DFT results

| compound | case | functional | remark | gas-phase electronic part of the Gibbs energy barrier at 25 °C [kJ/mol] | continuum solvation part of the Gibbs energy barrier at 25 °C [kJ/mol] | zero-point part of the Gibbs energy barrier at 25 °C [kJ/mol] | thermal enthalpy part of the Gibbs energy barrier at 25 °C [kJ/mol] | entropic (-TΔS) part of the Gibbs energy barrier at 25 °C [kJ/mol] |
|---|---|---|---|---|---|---|---|---|
| Si-N bond-breaking reaction in wet etching of silicon nitride by aqueous H3PO4 plus H3O⁺ (cluster model SiH(OH)2-NHSiH3) | 3 further explicit waters, etchant at 1 mol/L, its parts already together, associative path | ωB97M-V/SMD//B3LYP-D4 | this method missed its lab check; ωB97M-V's Si-N barriers are far below those from measured etch rates | -44.8 | 0.1 | 11.6 | -0.7 | 54.4 |